{"formula": "BeHgZn₃Te₅", "sg": "Imm2", "case": "(100) slab, film thickness 8.5 Å", "xc": "GGA-PBEsol", "E_surf [J m-2]": 0.31}
{"formula": "NaAlI₄", "sg": "I4̄", "case": "(100) slab, film thickness 10.7 Å", "xc": "HSE06 hybrid DFT", "calculated E_g [eV]": 4.86}
{"formula": "MgRh₄Zn₃", "sg": "R3̄m", "xc": "r2SCAN meta-GGA", "unit-cell parameter a [angstrom]": 4.255, "unit-cell edge length c [angstrom]": 20.83}
{"formula": "Nb5Si3", "sg": "P63/mcm", "case": "Sb substituting for Si, 1 in 12", "xc": "HSE06 hybrid DFT", "D(E) averaged from about 0.4 eV below to about 0.4 eV above E_F [states/eV per atom]": 0.414}
{"formula": "Mn₅Fe₂Ni₃", "sg": "P4/mmm", "case": "(110) slab, film thickness 6.0 Å", "xc": "GGA-PBEsol", "remark": "doubtful", "magnetic moment per atom [Bohr magnetons per atom]": 1.57}
{"formula": "CrAl₅", "sg": "C2/c", "case": "Mo replacing Cr (MoCr), 1/6 substitution", "xc": "vdW-DF-cx", "D(E) averaged from about 0.4 eV below to about 0.4 eV above E_F [states/eV per atom]": 0.353}
{"formula": "V₁₂GaCoRh₂", "sg": "Fm3̄", "xc": "r2SCAN meta-GGA", "volume per atom [Å^3/atom]": 13.2}
{"formula": "CaScNi₂Al₄", "sg": "Amm2", "xc": "HLE17", "D(E) averaged from about 0.4 eV below to about 0.4 eV above E_F [states/eV per atom]": 0.530}
{"formula": "Nb₃Mo₂CrC₂N₄", "sg": "Cm", "xc": "GGA-PBEsol", "density ρ [g cm⁻³]": 8.251, "average nearest-neighbour interatomic distance [angstrom]": 2.135, "unit-cell parameter a [angstrom]": 12.34, "unit-cell edge length b [angstrom]": 2.875, "unit-cell edge length c [angstrom]": 7.528, "angle between the a and c axes of the conventional cell [degrees]": 114.8}
{"formula": "CuSiAsS", "sg": "R3m", "case": "(11-20) surface, 7.5 Å film", "xc": "HISS", "calculated minimum direct energy gap [eV]": 1.797}
{"formula": "TiPd6In", "sg": "P4/mmm", "case": "neutral In-on-Ti antisite, 32-atom cell, from the pure elements", "xc": "PET-OMAD-S (machine-learned potential)", "E_form [eV]": 1.22}
{"formula": "K₂LiRhF₆", "sg": "Fm3̄m", "xc": "GGA-PBEsol", "density ρ [g cm⁻³]": 3.891, "average nearest-neighbour interatomic distance [angstrom]": 2.155, "unit-cell parameter a [angstrom]": 8.018, "mean K–neighbor distance (12 nearest neighbors) [angstrom]": 2.835}
{"formula": "NbIrNi₄", "sg": "F4̄3m", "case": "neutral missing Nb atom (VNb), vs. pure elements, 24 atoms/cell", "xc": "MACE-MPA-0 (machine-learned potential)", "E_form [eV]": 5.00}
{"formula": "Ga₂AlPSb₂", "sg": "I4̄m2", "case": "neutral missing Al atom (VAl), 30-atom supercell", "xc": "r2SCAN meta-GGA", "calculated widest DOS gap near the Fermi level E_F [eV]": 0.454, "calculated occupied-unoccupied gap [eV]": 0.000}
{"formula": "Ca₂HgBr₆", "sg": "C2/m", "case": "neutral missing Br atom (VBr) (next to 1 Ca and 2 Hg), vs. pure elements, 27 atoms/cell", "xc": "MACE-MPA-0+D3(BJ) (machine-learned potential)", "E_form [eV]": 2.30}
{"formula": "benitoite-type BaSi₄O₉", "case": "Co replacing Si (CoSi) (6-fold site), 1/8 substitution", "xc": "r2SCAN meta-GGA", "total spin moment m_s of the cell [Bohr magnetons]": 5, "largest atomic spin magnetic moment [Bohr magnetons]": 3.374}
{"formula": "CdSnP₂ chalcopyrite", "case": "Au replacing Cd (AuCd), 1/8 substitution", "xc": "GGA-PBEsol", "substitution energy E_sub [eV]": 0.73}
{"formula": "Ru3RhAl8", "sg": "Immm", "xc": "GGA-PBEsol", "remark": "doubtful: it relaxed to a cell whose proportions differ from the given one's by over 8%", "E_form [eV/atom]": -0.68}
{"formula": "Sr₂Ag₄ZnSn₃", "sg": "P4̄m2", "case": "neutral missing Ag atom (VAg) (site 3 of 3), 30-atom supercell", "xc": "r2SCAN meta-GGA", "D(E) averaged from about 0.4 eV below to about 0.4 eV above E_F [states/eV per atom]": 0.436}
{"formula": "Pt2Pd9Cu", "sg": "P4/mmm", "case": "neutral Cu vacancy, 48-atom cell, from the pure elements", "xc": "PET-MAD-S 1.6 (machine-learned potential)", "E_form [eV]": 1.71}
{"formula": "MgHgZn2Se3S", "sg": "Cm", "xc": "GGA-PBEsol", "E_form [eV/atom]": -0.70}
{"formula": "Mg₂AgInTe₄", "sg": "I4̄2m", "xc": "r2SCAN meta-GGA", "unit-cell parameter a [angstrom]": 6.520, "unit-cell edge length c [angstrom]": 12.78}
{"formula": "CaZnW₂O₈", "sg": "I4̄", "xc": "PET-OMat-S (machine-learned potential)", "volume per atom [Å^3/atom]": 12.5}
{"formula": "MgCu₂Zn₄", "sg": "R3̄m", "case": "(0001) slab, film thickness 18.5 Å", "xc": "PBEsol+D3(BJ)", "D(E) averaged from about 0.2 eV below to about 0.2 eV above E_F [states/eV per atom]": 0.280}